Within vdW-DF2, FrScSe2 in P63/mmc, No. 194 (remark: doubtful: it includes the strain energy of another functional's geometry) is found to have a heat of formation of -1.6 eV per atom.
Cu4C4N4Se3S in R3m, No. 160 was studied in PET-OMat-S (machine-learned potential), where its heat of formation equals 0.2 eV per atom.